{"formula": "Σ65 (810)[001] symmetric tilt grain boundary in fcc Cu", "xc": "r2SCAN", "remark": "a lower structure may exist; may depend on the cell's size", "nearest-neighbor Cu-Cu distance (shortest) [Å]": 2.32}